Computed values

Compound  Space group  Case  Functional  Remark  Result
ZrNb3C3  R3m  Ti substituting for Zr, 1 in 4  HSE12s  -  density of states within about 0.4 eV of the Fermi level 0.459 states/eV per atom
tantalum vanadium oxide Ta2VO6  #12  (010) surface, d_slab = 7.4 Å  PBEsol  doubtful: two programs disagree under PBEsol  magnetic moment 0.33 μB/atom